Computed values

## Ge1 Si1 in P-3m1, no. 164, As substituting for Ge (site 2 of 3), site fraction 1/24
DFT (LDA) results
remark: doubtful: the moment doesn't fit the electron count, so bands are partly filled on this k-mesh
total magnetization of the cell: 0.554 μ_B
largest local spin magnetic moment μ_spin: 0.021 μ_B

## Al3 As2 Sb1 in I-4m2, no. 119, neutral vacancy on the Al sublattice (next to 4 As), supercell size: 54 atoms
PBE+D3(BJ) results
remark: doubtful: the moment doesn't fit the electron count, so bands are partly filled on this k-mesh
total magnetization of the cell: 1.246 μ_B
largest local spin magnetic moment μ_spin: 0.102 μ_B